Calculations on ordered In0.6Ga0.4P (No. 8) with GGA-PBEsol yield a length of lattice vector a of 6.975 Å, a b lattice parameter of 4.041 Å, a lattice constant c of 16.65 Å, a ρ of 4.564 g/cm^3, a mean NN distance of 2.427 Å and a mean interatomic distance between gallium and its 4 nearest neighbouring atoms of 2.413 Å. With r²SCAN, we obtain for Cd substituting for Al (12-fold site) in CaRhAl5 (P4/mmm) (1 in 20) a length of lattice vector a of 4.305 Å, a lattice constant c of 6.907 Å, an average distance from the dopant site to its 12 nearest neighbors of 3.058 Å and a change in cell volume per atom of 0.973 %. Calculations on Pb substituting for Bi in trirutile-type MgBi2O6 (1 out of 8) with r²SCAN yield a length of lattice vector a of 4.856 Å, a lattice constant c of 9.777 Å, an average distance from the dopant site to its 6 nearest neighbors of 2.160 Å and a change in cell volume per atom of 0.697 %. Calculations on MgPbSn2Te4 (No. 10) with r²SCAN yield a length of lattice vector a of 7.739 Å, a b lattice parameter of 4.470 Å and a lattice constant c of 7.786 Å. Calculations on a (0001) film of Ni2AgIn2 (about 10 Å thick (on the ordered crystal's own axes)) with GGA-PBEsol yield a length of lattice vector a of 4.300 Å, a mean NN distance of 2.560 Å and a z_max − z_min of the atomic positions of 8.924 Å. Calculations on S substituting for Te in cubic stannous telluride (3.7% S substitution) with r²SCAN yield a length of lattice vector a of 6.409 Å, an average distance from the dopant site to its 6 nearest neighbors of 3.132 Å and a change in cell volume per atom of 1.543 %. With r²SCAN, we obtain for Li substituting for Ag (site 1 of 4) in Ba3Ag8 (No. 71) (1 out of 24) a length of lattice vector a of 4.503 Å, a b lattice parameter of 4.759 Å, a lattice constant c of 28.43 Å, an average distance from the dopant site to its 4 nearest neighbors of 2.736 Å and a change in cell volume per atom of -0.209 %. Calculations on Re substituting for Mn in ScMnGe (No. 129) (1 out of 8) with GGA-PBEsol yield a length of lattice vector a of 3.777 Å, a lattice constant c of 6.791 Å, an average distance from the dopant site to its 12 nearest neighbors of 2.726 Å and a change in cell volume per atom of 0.603 %. Calculations on Fe7Co5Ni2 (No. 123) with r²SCAN (remark: doubtful) yield a length of lattice vector a of 2.834 Å and a lattice constant c of 19.96 Å. With r²SCAN, we obtain for VCo8 (No. 139) (remark: doubtful) a length of lattice vector a of 7.495 Å and a lattice constant c of 3.536 Å. With r²SCAN, we obtain for ordered Zr0.5Ti0.5VN2 (No. 166) a length of lattice vector a of 3.018 Å and a lattice constant c of 58.84 Å. Calculations on MnRhCoSi (F-43m) with r²SCAN yield a length of lattice vector a of 5.796 Å, a ρ of 8.354 g/cm^3, a mean NN distance of 2.510 Å and a mean interatomic distance between cobalt and its 8 nearest neighbouring atoms of 2.510 Å.